First-principles data

Formula  Symmetry  Case  Method  Remark  Result
tetragonal Y2Ir3PtSi4  P-4m2  neutral Pt_Si (site 3 of 3), supercell size: 30 atoms  r2SCAN+D3(BJ)  -  density of states within about 0.4 eV of the Fermi level 0.458 states/eV per atom
orthorhombic GdLuO3  Pnma  (001) face, thickness t = 5.6 Å  HISS  -  largest spin moment on one atom 6.943 μB
tetragonal TaNi2Al5  I4/mmm  W_Ta, 1/5 substitution  r2SCAN+rVV10+SOC  -  substitution energy 1.2 eV
tetragonal MnPd4  I4/m  (110) face, thickness t = 8.6 Å  PBEsol+DMFT  not the ground state  calculated band gap 0.0 eV